According to r2SCAN+D3(BJ), the (110) facet of LaAuSn (#216) (9.7 Å film) has a conduction band minimum below the vacuum level of 3.26 eV. At the mTASK level, a two-dimensional crystal of In2Ga2SSe3 (#6) (2 layers) (remark: doubtful) shows a conduction band minimum below the vacuum level of 3.51 eV. At the r²SCAN level, the (11-20) facet of Pb4SnS4Te (#160) (8.5 Å film) (remark: doubtful: the cells may differ in a second way, such as a distortion that only some of them made, so their differences needn't come from the stated change) shows a conduction band minimum below the vacuum level of 3.19 eV. According to HSE06+D3(BJ), a two-dimensional crystal of Bi2PoSe2 (#160) (1 layer) (remark: doubtful) has a conduction band minimum below the vacuum level of 5.06 eV.